Calculated properties

## LaZrO2 [P3]
r2SCAN meta-GGA results
net magnetization: 0.00 Bohr magnetons per atom

## Cu5AlO3S [Pca2_1]
r²SCAN+rVV10 results
calculated density: 6.06 g/cm³
energy relative to competing phases: 98 meV atom⁻¹
cohesive energy: 4.68 eV per atom
N(EF): 0.08 per eV per atom